First-principles data

BaCu₂O₂ (space group I4₁/amd) | r²SCAN | Ba root mean square displacement (1D RMSD) at 298 K: 0.105 angstrom | Cu root mean square displacement (1D RMSD) at 298 K: 0.124 angstrom | O root mean square displacement (1D RMSD) at 298 K: 0.121 angstrom
Al2Se2S (space group I41md) | r2SCAN+rVV10 | Al root mean square displacement (1D RMSD) at 298 K: 0.116 angstrom | Se root mean square displacement (1D RMSD) at 298 K: 0.115 angstrom | S root mean square displacement (1D RMSD) at 298 K: 0.165 angstrom